DFT results

r2SCAN+rVV10 run on bare rutile GeO2(110), etch step CH3F(g) → CH3 (on 1 O) + F (on 1 Ge) (CH3F breaking its C-F bond), 1.07 nm² cell (remark: sensitive to the slab's thickness; charges from the smooth valence density) finished: AIM atomic charge of the reacting Ge at the TS geometry = 2.59 e, AIM atomic charge of the reacting O at the TS geometry = -1.18 e, AIM atomic charge of the reacting C at the TS geometry = 0.01 e, AIM atomic charge of the reacting F at the TS geometry = -0.69 e